First-principles data

- hydroxylated (0001) surface of α-quartz SiO₂ with 9.7 geminal Si-OH groups per nm², etch step (*O)2SiF2 + CHF3(g) → (*O)SiF3 + *OCHF2 (CHF3 breaking the Si-O back bond), 1.44 nm² cell: r²SCAN+rVV10 (remark: this method missed its lab check on barriers) activation barrier (from the adsorbed state) 2.79 eV, transition-state energy (relative to the separated reactants) 2.43 eV, reverse barrier 1.13 eV